First-principles data

formula, case, functional, mean travel of the anions relative to the cations [Å], effective charge of an anion over its travel [e]
polar orthorhombic (Pca21) Hf0.5Zr0.5O2 with Sr on 6.25% of the cation sites and compensating vacancies on 3.12% of the O sites, "(111) film at 0% biaxial strain, one quasi-random Hf15Zr15Sr2O62 cell, uniform polarization reversal with oxygen crossing the cation planes, through Pbcm", r²SCAN+rVV10, 0.678, -2.01